Simulation summary

r2SCAN gives Pb$_{2}$Ir$_{3}$Co$_{3}$Ca$_{4}$ in R$\bar{3}$m (under biaxial strain of +3% in the (0001) plane) a calculated band gap of 0.00 eV.
HSEsol predicts that Cu$_{3}$Au$_{5}$ in P4/mmm has a calculated band gap of 0.00 eV.